PET-MAD-S 1.6 (machine-learned potential) gives Ti6HfSiC4 in No. 187 a mean atomic volume of 13.0 Å³/atom.
GGA-PBEsol gives Cs3RbTe2 in P-4m2 (-1.5% biaxial strain in the (001) plane) a mean atomic volume of 54.1 Å³/atom.